DFT results

[r2SCAN + a Boltzmann size-effect model] YCoSi2 (Cmcm), (010) top surface, current along [001], single crystal with fully diffuse surfaces (remark: not checked against measurements; its bulk resistivity comes from a calculation that missed its lab check): thin-film resistivity at 295 K and 5 nm thickness = 19.2 μΩ cm, thin-film resistivity at 295 K and 10 nm thickness = 17.4 μΩ cm, thin-film resistivity at 295 K and 20 nm thickness = 16.5 μΩ cm